First-principles data

With HSE06 hybrid DFT, we obtain for BeO in P63/m (at 6 GPa) a calculated smallest direct gap of 8.526 eV. Experimentally, BeO (P63mc) at ambient pressure has a band gap of 10.6 eV.
Calculations on FePTe in P21/c with HSE06 hybrid DFT yield a formation energy of -0.09 eV/atom.
Calculations on Ga2CoV in P4/mmm with PBEsol+DMFT yield a calculated band gap of 0.00 eV.
With HSE06 hybrid DFT, we obtain for Ag2TeF6 in P-31m a formation energy of -1.64 eV/atom.
Calculations on Ir2ZrCa in P4/mmm with r2SCAN meta-GGA (remark: without LO-TO splitting) yield a highest zone-center phonon of 257 cm-1.
Calculations on Ga2B5As2Sb5 in R3m with HSE06 hybrid DFT yield a volume of 19.4 Å³/atom.
With r2SCAN meta-GGA, we obtain for SnZnCuTi in Pmmm a formation energy of -0.20 eV/atom.
Calculations on Cu2Ni3La in P6/mmm (-2.4% isotropic strain within the (0001) plane) with PET-OMat-S (machine-learned potential) yield a volume of 14.3 Å³/atom.